We ran rev-vdW-DF2 on CCHCH$_2$CCCHCHC on the (211) surface of rhodium and found that its d(C_ads–Rh_surf), shortest is 1.96 Å and its maximum C-C bond length within the adsorbate is 1.55 Å.